Computed values

La2Pd2O5(110) (P42/m) on top of SrAl4O7(100) (C2/c) | r2SCAN+rVV10 | ideal work of separation (W_sep) 1.49 J/m2 | shortest interfacial contact distance 2.32 angstrom | interfacial dipole energy 0.44 eV